- free-standing Hf$_{0.5}$Zr$_{0.5}$O$_2$ slab (parent phase: tetragonal P42/nmc, orientation: (110), cation layers: 6), Miller indices referred to a 3.6 × 3.6 × 5.2 Å cell, alternating Hf and Zr planes, 2 HCl adsorbed per 26 Å² cell on each surface: r2SCAN+rVV10 (remark: not checked against measurements; the bare film is only metastable; it may have no barrier to the lower form; sensitive to the arrangement of H; only metastable) IE shift vs. bare film (from bulk E$_v$, avg. of both faces) 0.71 eV
- a free-standing (112) film of 8 cation layers cut from tetragonal (P42/nmc) ZrO2, indexed on a 3.6 × 3.6 × 5.2 Å cell, with 3 HF taken up on each face per 37 Å² cell: one-shot HSE06 on r2SCAN+rVV10 orbitals and geometries (remark: not checked against measurements; the bare film is only metastable; it may have no barrier to the lower form; sensitive to the arrangement of H; only metastable) IE shift vs. bare film (from bulk E$_v$, avg. of both faces) 0.89 eV
- isolated slab with 8 metal-atom layers built from bulk ferroelectric Pca21 HfO$_2$ in the (011) orientation, polar axis along c, 1 O per surface replaced by 2 F each, per 37 Å² cell: one-shot HSE06 on r2SCAN+rVV10 orbitals and geometries (remark: not checked against measurements; the bare film is only metastable; it may have no barrier to the lower form; only metastable) IE shift vs. bare film (from bulk E$_v$, avg. of both faces) 1.84 eV